DFT results

At the HSE06 + spin-orbit coupling level, n-type conduction in orthorhombic BaGe6N8 (space group Imm2, no. 44) shows a Seebeck coefficient α for a doping density of 1e+18/cm³ at 600 K of -630 μV K⁻¹, a Seebeck coefficient α for a doping density of 1e+19/cm³ at 600 K of -433 μV K⁻¹, a Seebeck coefficient α for a doping density of 1e+20/cm³ at 600 K of -243 μV K⁻¹ and a Seebeck coefficient α for a doping density of 1e+21/cm³ at 600 K of -95 μV K⁻¹.